tantalum iridium sulfide (TaIrS4) (No. 31); PBE+D3(BJ); formation energy per atom -0.89 eV/atom
In2AlAsSb2 (F222); PBEsol; calculated energy gap 0.00 eV
nickel silicide (NiSi) (No. 59), (0 0 1) facet, 18.7 Å thick film; PBEsol; surface formation energy 2.14 J m-2
(11-20) CuPt-ordered In2PAs surface, 6.3 Å thick film; PBE; CBM depth below vacuum 4.59 eV